Computed values

When a freestanding (001)-oriented HfO2 thin film 4 cation layers thick, cut from the ferroelectric orthorhombic Pca2_1 phase (polar axis c, with 1 × (OH⁻ added on the positive face and H⁺ added on the negative face) per 26 Å² cell) is calculated with HSE06 on r2SCAN+rVV10 geometries (remark: this method missed its lab check; sensitive to the arrangement of H; the k-mesh can miss a band edge), the ionisation energy (from the bulk band edge, polarization's positive face) is 7.74 eV and the ionisation energy (from the bulk band edge, polarization's negative face) is 7.74 eV.
We ran HSE06 ΔSCF on r2SCAN+rVV10 geometries on an N atom (in C9H17N2Zr; bonded to 2 C and Zr, and to Zn of the surface; one of 2 alike) of reacted ZrCp(NMe2)3 (split into C9H17N2Zr (on O and Zn) and C2H6N (on Ga)) on clean surface of InGaZnO4 in the amorphous phase (coverage 0.86 per nm²) (remark: not checked against measurements; one small patch, and a learned potential made the glass; other products may be lower) and found that its core-level N 1s binding-energy shift (relative to N bonded to 2 C and Zr in gaseous ZrCp(NMe2)3) is 1.88 eV.
We ran r2SCAN with spin–orbit coupling + Boltzmann transport with a constant relaxation time on A15 Ta3Sb (r2SCAN structure) (remark: the same calculation in r2SCAN missed its lab check on Hall coefficients for a constant mean free path) and found that its ordinary weak-field Hall coefficient at 295 K (negative if electron-like) is 13.0 ×10⁻¹⁰ m³/C.
When a wurtzite AlN (0001) slab model (space group P63mc, 10 cation layers, no substrate) (bare) is calculated with r2SCAN+rVV10 (remark: not checked against measurements), the mean bond length of N bound to 4 cations (at the polarization's positive face) is 1.90 Å and the mean Bader charge of N bound to 4 cations (at the polarization's positive face) is -2.55 e.
We ran r2SCAN+rVV10 with HSE06 band edges on a La substitutional on Bi in BiSbTe3 (P2/m) (an ordered alloy, with the pure elements as reservoirs) (remark: an unsure finite-size correction; not checked against measurements) and found that its formation energy with Fermi level in mid gap is -3.40 eV and its most stable charge with Fermi level in mid gap is 0.00 e.
When an O atom (neighbours Ga at 1.92 Å (which has 6 O), Zn at 1.95 Å (4 O), In at 2.04 Å (6 O); 3.36 Å from the defect) at an O vacancy holding two H (charge 0; as two H on metals; the missing O was bonded to 3 In and 1 Zn; nearest metals In at 2.1 Å, In at 2.1 Å, In at 2.1 Å, In at 3.3 Å and In at 3.8 Å) in amorphous mixed oxide of indium, gallium and zinc in the atomic proportions 4:1:1 is calculated with r2SCAN ΔSCF (remark: not checked against measurements; a learned potential made the glass; includes a lasting rearrangement of the glass), the core-level O 1s binding-energy shift (relative to its element's mean in the defect-free film) is -0.20 eV.
When the SiCl2N(CH3)2* → SiClN(CH3)2* + Cl* step on the Ni-terminated δ-Ni2Si(100) slab (axes b < a < c) is calculated with RPBE//rev-vdW-DF2 (remark: not checked against measurements), the reaction energy (each species adsorbed separately) is -0.08 eV.
When molybdenum thermal ALD on the Mo(110) surface by alternating Mo(CH2CHCH2)4 and H2 pulses (doses: 10 Pa for 2 s then 100 Pa for 10 s, with 5 s purges) is calculated with a mean-field microkinetic model on r2SCAN+rVV10//rev-vdW-DF2 (worse than guessing on published processes) (remark: this model missed its lab check; the precursor already loosens a ligand as it lands; the model has no sink for the precursor's carbon, so any that stays limits growth; no growth of Mo, with solid MoC favoured; that may be false, as this functional puts deposition too far uphill), the net Mo growth per cycle (200 °C) is 0.00 atoms/nm², the net Mo growth per cycle (300 °C) is 0.0071 atoms/nm² and the net Mo growth per cycle (400 °C) is 0.020 atoms/nm².